Computed values

In₂GeS₅ [P1, no. 1] by r²SCAN → atomic volume 28 Å^3/atom
Pt₆CuSb [Fm-3m, no. 225], germanium replacing antimony (GeSb), 1 in 4 by HSE06 → N(E) within ~0.4 eV of E_F 0.498 states/eV per atom